DFT results

formula & case & theory & remark & electron affinity (EA) [eV] \\
\hline
SnGeRhVTe6 & 2D sheet, under an in-plane biaxial strain of +4.8% & HSE & doubtful & 4.48 \\
GeS & sheet & HSE06@PBE & - & 3.09 \\
manganese(II) iodide (MnI2) & 2D sheet & PBEsol+U & - & 3.17 \\
ordered W0.5Mo0.5O3 & 2D sheet, under an in-plane biaxial strain of +0.75% & HSE03 & doubtful & 6.94 \\
GeBiSbTe4 & 2D sheet & r²SCAN & doubtful & 4.77 \\
tungsten disulfide (WS2) & 2D sheet, under an in-plane biaxial strain of -1% & WC & - & 3.72 \\
Al2SeS & sheet & r²SCAN & - & 3.37 \\
BiLiBr4 & 2D sheet, under an in-plane biaxial strain of +1% & HSE & - & 4.34 \\
antimony telluride (Sb2Te3) & 2D sheet & LDA & - & 4.46 \\
Mo3WSSe7 & 2D sheet & GGA-PBE & doubtful & 3.94 \\
BiSbSe3 & 2D sheet & GGA-PBE & - & 5.05 \\
Bi2Sb4Se6Te3 & sheet, -2.4% biaxial strain in its plane & HSE06@PBE & - & 4.28 \\